| formula | space group | functional | result |
|---|---|---|---|
| F-43m AlP(110) on F-43m SiC(110) | - | r2SCAN+rVV10 | interface separation energy 2.58 J/m^2; shortest interatomic distance across the interface 1.89 Å; interface dipole (ID) -0.384 eV |
| Na₂TiMn₂As₂O₂ | I4/mmm | DFT (r2SCAN) | site magnetic moment (max.) 3.72 μB; Js 0.00 T; energy change from FM to the most stable non-FM ordering -534.2 meV per magnetic atom |